Formula, Space group, System, Theory, "Distance from the La atom to its nearest neighbour, O (charge +1) [Å]", Displacement of the La atom from the lattice site (charge +1) [Å]
ordered Mg₀.₅Zn₀.₅O, "Pmc2₁, no. 26", "La_Zn, chemically ordered alloy", r2SCAN, 2.26, 0.06